When Ga replacing Al (site 2 of 2) in vanadium aluminum germanide (V12Al3Ge) in Pmmm, #47 (substituted fraction x = 1/6) is calculated with r2SCAN meta-GGA, the density of states N(E) averaged over approximately EF ± 0.4 eV is 1.281 states/eV per atom.

We ran TASK on SrNiS2O in Cmcm and found that its density of states N(E) averaged over approximately EF ± 0.4 eV is 0.437 states/eV per atom.